First-principles data

* Sr2TiPbO6 (space group R3), lattice parameters set to Sr2ZrPbO6 values: DFT (PBEsol) hole mass (harmonic mean over directions) 2.258 m_e
* CdSn4S5 (space group I4/mmm): DFT-LDA (remark: doubtful: it includes the strain energy of another functional's geometry) energy of formation -0.64 eV per atom
* AgCuBi (space group I4/mmm), +2.4% [100] uniaxial strain: PET-MAD-S 1.6 (machine-learned potential) volume 20.3 Å³ per atom
* In2AlP2As (space group I4/mmm): PET-OMAD-S (machine-learned potential) energy of formation -0.09 eV per atom
* ordered K0.5Na0.5AlGe (space group P4mm), under an applied pressure of 2 GPa: r2SCAN meta-GGA volume 22.4 Å³ per atom
* Ca8Co (space group Fm-3m): TPSS (remark: doubtful) density of states within about 0.2 eV of the Fermi level 0.805 states/eV per atom
* Ti9In2GaN3 (space group P-3m1): WC (remark: doubtful: it includes the strain energy of another functional's geometry) energy of formation -1.00 eV per atom
* In2AlGaP2As2 (space group Ima2): rMS-RPBEl (remark: doubtful: it includes the strain energy of another functional's geometry) energy relative to the P2 order 6.238 meV/atom
* Ti6AlSnC2 (space group Fm-3m): DFT (PBEsol) volume 14.5 Å³ per atom
* LaMnSbO6 (space group P312): AM05 net moment 0.33 μB per atom
* ordered Ta1.5Nb0.5WCo (space group Pmm2), lattice parameters set to Ta3NbW2Ru2 values: optB88-vdW net moment 0.26 μB per atom
* CrPt4Au3 (space group I4/mmm): MACE-MPA-0 (machine-learned potential) shear modulus (Hill average) 51.46 GPa, Young's modulus (Hill average) 140.9 GPa, elastic constant C11 225.8 GPa, elastic constant C12 158.5 GPa, elastic constant C13 156.2 GPa, elastic constant C33 227.1 GPa
* ordered Ga0.2Al0.8P0.2As0.8 (space group R3m): DFT-LDA energy of formation -0.48 eV per atom
* Hf5Mn4Cu (space group P4/mmm): MACE-MPA-0 (machine-learned potential) energy of formation -0.19 eV per atom
* Y4SnPTe2 (space group Cmmm), P2/m ordering, 62% unlike pairs: HSEsol (remark: doubtful: it includes the strain energy of another functional's geometry) energy relative to the P2/m order with 46% unlike pairs 53.54 meV/atom
* VCo3 (space group I4/mmm), on the lattice of VPd3: mBEEF (remark: doubtful: the run may have ended in a false, metastable or unconverged electronic or spin state) density of states within about 0.2 eV of the Fermi level 1.092 states/eV per atom, mean Fermi velocity 1.755 10⁵ m/s, spin polarisation near the Fermi level 25.71 %, largest spin moment on one atom 1.770 μB